Crystal; Symmetry; System; Theory; Calculated VBM–CBM gap [eV]
orthorhombic Al4MoPt2W; Pmmm; -; HSEsol; 0.00
rhombohedral Cd3Mg2SSe4; R3m; +1.5% biaxial strain parallel to (0001), zero out-of-plane strain; rev-vdW-DF2; 0.93
orthorhombic GeLaNO2; Imma; -; HSE06; 2.17
tetragonal N2TiZn; I-42d; biaxially strained by +3% in the (001) plane; HSE06; 2.92
orthorhombic Al9NbTi2; Fmmm; -; r2SCAN+D3(BJ); 0.00
MgIn2Se4; I-42m; +1.6% biaxial strain in the (110) plane; HSE06; 1.89
B20 CoSi; P213; -; HISS; 0.00
rhombohedral CGe2Si2; R3m; -; HSE06; 0.00
TiAuAl; Immm; -; AM05; 0.00
trigonal Ca2F6Mg; P-31m; ε = +3% along [0001], all other strain components zero; HSE06; 8.98
tetragonal C4Mo3N2Ti3; P4mm; -; r2SCAN+SOC; 0.00
trigonal CsIO6Pd; P312; -; SCAN; 2.16
orthorhombic KNO2; Imm2; -; r2SCAN+D3(BJ); 2.91
trigonal Mo3S7SnTe; P3m1; ε = +1% along [1-100], all other strain components zero; rVV10; 0.00
tetragonal BeGeLi2Se4; I-4; same cell size and shape as Li2BeSiSe4; TM; 2.02
orthorhombic Br2Li5N; Immm; at a pressure of 12 GPa; HISS; 3.83